Simulation summary

SrO3 (Aea2) | DFT-r2SCAN | calculated energy gap 2.88 eV
ZrSn2S2Se4 (P3m1) | HSE06+D3(BJ) | calculated energy gap 1.13 eV